Q: What does r²SCAN give for diamond cubic Si (Fd-3m)?
A: The Si–Si nearest-neighbor distance is 2.36 angstrom.

Q: What does r²SCAN with HSE06 band edges give for Mg on Al's site in YAlO3 (Pnma) (remark: further charges may be stable)?
A: The emission FWHM at 300 K for electron capture in charge state 0 is 0.73 eV.

Q: What does r²SCAN with HSE06 band edges give for Cu on Mg's site in Rb4Mg3H10 (Cmce) (site 8f at 0 0.12 0.84, in equilibrium with the phases into which the crystal would decompose) (remark: further charges may be stable)?
A: The defect formation energy of the +3 charge state for E_F at the valence band edge is -1.26 eV, the defect formation energy of the +2 charge state for E_F at the valence band edge is -0.53 eV, the defect formation energy of the +1 charge state for E_F at the valence band edge is 0.11 eV, the defect formation energy of the 0 charge state for E_F at the valence band edge is 2.46 eV and the defect formation energy of the -1 charge state for E_F at the valence band edge is 4.95 eV.

Q: What does r²SCAN give for the (100) surface of SrSc2O4 (Pnma) (ending in Sr over O, from the bulk band edges)?
A: The ionisation energy is 4.26 eV.